Calculated properties

YMgScS4 in Imma / DFT (r2SCAN) / strongest infrared line wavenumber 203 1/cm / intensity of the strongest infrared line 900 km/mol / total infrared absorption intensity 4089 km/mol / highest polar LO phonon frequency 396 1/cm
orthorhombic CuNb$_{2}$O$_{6}$ in Pbcn, at 600 K / DFT (r2SCAN) / frequency at which the normalised accumulated lattice thermal conductivity reaches 50% 74 1/cm / frequency at which the normalised accumulated lattice thermal conductivity reaches 90% 283 1/cm